{"compound": "NiMg₂Si", "space_group": "P6₃/mmc", "system": "(112̄0) slab, 10.2 Å thick", "method": "GGA-PBEsol", "work function [eV]": 4.1}
{"compound": "YB6", "space_group": "Pm-3m", "system": "Gd substituting for Y, 1 in 8", "method": "HSE06 hybrid DFT", "density of states within about 0.4 eV of the Fermi level [states/eV per atom]": 0.108, "spin polarisation near the Fermi level [%]": -0.52, "net spin moment of the cell [μB]": 7.043, "largest spin moment on one atom [μB]": 7.048}
{"compound": "Co7Ni", "space_group": "Fm-3m", "method": "DFT-LDA", "energy of formation [eV per atom]": 0.0}
{"compound": "ScSbSe₂Te", "space_group": "Cm", "system": "2D sheet, 2L", "method": "rVV10", "remark": "doubtful", "electron affinity [eV]": 4.7}
{"compound": "Au₂ZrMg₃", "space_group": "Pmc2₁", "method": "GGA-PBEsol", "lowest optical phonon at the zone centre (negative if imaginary) [cm⁻¹]": 40.79}
{"compound": "CrTa₅", "space_group": "Cmmm", "method": "r2SCAN meta-GGA", "density of states within about 0.2 eV of the Fermi level [states/eV per atom]": 1.131}
{"compound": "NbRu6Al5", "space_group": "C2/m", "system": "Pb substituting for Al (site 3 of 3), 1 in 10", "method": "GGA-PBEsol", "density of states within about 0.4 eV of the Fermi level [states/eV per atom]": 0.614}
{"compound": "In₇P₆As", "space_group": "R3m", "system": "Pb_In defect (site 2 of 7), sublattice concentration 1/21", "method": "GGA-PBEsol", "remark": "doubtful", "net spin moment of the cell [μB]": 0.105, "largest spin moment on one atom [μB]": 0.014}
{"compound": "ZnRu₂La₂", "space_group": "C2/m", "system": "neutral Znᵢ defect, relative to the pure elements, supercell of 30 atoms", "method": "GGA-PBEsol", "defect formation energy [eV]": 1.2}
{"compound": "AgPdO₂", "space_group": "P2/m", "method": "HSE06 hybrid DFT", "calculated widest gap near the Fermi level [eV]": 1.226, "calculated gap between filled and empty levels [eV]": 1.226}
{"compound": "AuPd₃Cr", "space_group": "C2/c", "system": "(110) slab, 8.6 Å thick", "method": "HSEsol", "remark": "not the ground state", "density of states within about 0.2 eV of the Fermi level [states/eV per atom]": 0.234, "spin polarisation near the Fermi level [%]": -0.52, "largest spin moment on one atom [μB]": 3.779}
{"compound": "LaCe3Pt16In4", "space_group": "P-43m", "method": "r2SCAN meta-GGA", "energy of formation [eV per atom]": -0.9}
{"compound": "Ti3Ru2Cu", "space_group": "P4/mmm", "system": "neutral Ti-on-Ru antisite, 24-atom cell", "method": "r2SCAN meta-GGA", "density of states within about 0.4 eV of the Fermi level [states/eV per atom]": 0.859}
{"compound": "VNbHf₂N₄", "space_group": "P3m1", "system": "O_N defect (next to 3 Nb and 3 V), sublattice concentration 1/16", "method": "GGA-PBEsol", "density of states within about 0.4 eV of the Fermi level [states/eV per atom]": 0.409}
{"compound": "ZnPdY", "space_group": "P6̄2m", "system": "(101̄0) slab, 18.7 Å thick", "method": "GGA-PBEsol", "calculated band gap [eV]": 0.0}
{"compound": "Ti6Cu4In3Pb3", "space_group": "Amm2", "method": "GGA-PBEsol", "remark": "doubtful: the cell and its end members may not have kept one structure", "energy of mixing from Ti3Cu2In3 and Ti3Cu2Pb3 in the P-62m structure [meV/atom]": -7.852}
{"compound": "TiTa2Ru4Al", "space_group": "P4/mmm", "method": "r2SCAN+SOC", "density of states within about 0.2 eV of the Fermi level [states/eV per atom]": 0.509}
{"compound": "Al₃B₃P₄As₂", "space_group": "Cm", "system": "Ga_B defect (next to 1 As and 3 P), sublattice concentration 1/6", "method": "HSE06 hybrid DFT", "calculated widest gap near the Fermi level [eV]": 1.134, "calculated gap between filled and empty levels [eV]": 1.134}
{"compound": "In₅N₂AsSb₂", "space_group": "Cm", "system": "(010) slab, 6.0 Å thick", "method": "r2SCAN meta-GGA", "electron affinity [eV]": 4.4}
{"compound": "CaHfO₃ (calcium hafnate)", "space_group": "R3̄", "method": "OFR2", "calculated band gap [eV]": 5.1}
{"compound": "Sn₄S₅", "space_group": "I4/m", "system": "(001) slab, 8.3 Å thick", "method": "HSE06 hybrid DFT", "remark": "doubtful: it includes the strain energy of another functional's geometry", "surface energy [J/m²]": 0.2}
{"compound": "Al₃Ni₃Fe₂", "space_group": "Amm2", "method": "HSE06 hybrid DFT", "density of states within about 0.4 eV of the Fermi level [states/eV per atom]": 0.211, "spin polarisation near the Fermi level [%]": 14.83, "largest spin moment on one atom [μB]": 3.305}
{"compound": "CaH2PbO2Br2", "space_group": "Cm", "system": "N substituting for O (3-fold site), 1 in 8", "method": "HSE06 hybrid DFT", "calculated gap between filled and empty levels [eV]": 2.110, "net spin moment of the cell [μB]": 1}
{"compound": "Zr₅Te₄", "space_group": "I4/m", "method": "TASK", "density of states within about 0.4 eV of the Fermi level [states/eV per atom]": 0.583}